{"compound": "Bi3S4", "space_group": "C2/m", "system": "(001) surface, ending in half a plane of S over half a plane of Bi, half a plane of S and Bi", "method": "r2SCAN+rVV10", "average surface stress (fxx + fyy)/2 (positive in tension) [N/m]": 0.5}
{"compound": "Al2Ca3P4(110) slab", "space_group": "C2/c, No. 15", "system": "Ca termination above P", "method": "r2SCAN meta-GGA", "average surface stress (fxx + fyy)/2 (positive in tension) [N/m]": 0.4}
{"compound": "Mg23Th6(110) slab", "space_group": "Fm-3m, No. 225", "system": "half a plane of Mg termination above 2 Mg", "method": "r2SCAN meta-GGA", "average surface stress (fxx + fyy)/2 (positive in tension) [N/m]": 0.7}
{"compound": "Ag2VO8P2(010) slab", "space_group": "P21/c, No. 14", "system": "O termination above Ag", "method": "r2SCAN+U", "average surface stress (fxx + fyy)/2 (positive in tension) [N/m]": 0.9}
{"compound": "SnAu2BaS4(010) slab", "space_group": "C2221, No. 20", "system": "Ba termination above 2 S", "method": "r2SCAN+rVV10", "average surface stress (fxx + fyy)/2 (positive in tension) [N/m]": 0.3}
{"compound": "T2-Mo5SiB2(101) slab", "system": "half a plane of Si termination above Mo", "method": "r2SCAN meta-GGA", "average surface stress (fxx + fyy)/2 (positive in tension) [N/m]": 2.6}
{"compound": "Zn2Ho(001) slab", "space_group": "Imma, No. 74", "system": "2 Zn termination above Ho", "method": "r2SCAN meta-GGA", "average surface stress (fxx + fyy)/2 (positive in tension) [N/m]": 0.2}
{"compound": "Ba2GeAs2(11-1) slab", "space_group": "P21/c, No. 14", "system": "As termination above Ba", "method": "r2SCAN+rVV10", "average surface stress (fxx + fyy)/2 (positive in tension) [N/m]": 0.4}